1. reaction MoOF4(g) + 7/4 chd(g) → Mo(s) + 5/3 C6H6(g) + 1/2 CO2(g) + 4 HF(g), chd: 1,3-cyclohexadiene: rev-vdW-DF2 (remark: this method missed its lab check, putting depositions too far uphill) electronic energy of reaction 1.38 eV, free energy change of the reaction at 200 °C, 1 bar of each gas -0.86 eV, free energy change of the reaction at 300 °C, 1 bar of each gas -1.30 eV, free energy change of the reaction at 400 °C, 1 bar of each gas -1.75 eV